[r2SCAN+rVV10] BiGa₃Se₄Te₂ [Cm]: formation energy = -0.43 eV/atom
[PET-OMat-S (machine-learned potential)] germanium selenide (GeSe) [I4/m] (remark: doubtful: it includes the strain energy of another functional's geometry): formation energy = -0.16 eV/atom; vs experiment: GeSe (Pnma): formation enthalpy -50.3 kJ/mol (298.15 K)
[HSE06] CuGePTe [R3m]: formation energy = -0.04 eV/atom
[PBEsol] LaRh₂TiZn [I-4m2]: formation energy = -0.59 eV/atom
[r2SCAN-L] NScZr [P-6m2]: formation energy = -1.34 eV/atom
[r2SCAN] AgAlZr₂ [Pmmm]: formation energy = -0.25 eV/atom
[rVV10] Pt₃S₄SeTe [Cm]: formation energy = -0.40 eV/atom
[r2SCAN+D3(BJ)] Cd3Mg3S4Se2 [P3m1] (remark: doubtful: it includes the strain energy of another functional's geometry): formation energy = -1.20 eV/atom
[BEEF-vdW] Mg₂Ti [P6/mmm]: formation energy = 0.24 eV/atom
[LDA] Al₂AsCuSe₂ [I-4m2]: formation energy = -0.53 eV/atom
[rVV10] IrLaPdY [F-43m]: formation energy = -0.81 eV/atom
[PBEsol] Pt₆SbZn [Fm-3m]: formation energy = -0.28 eV/atom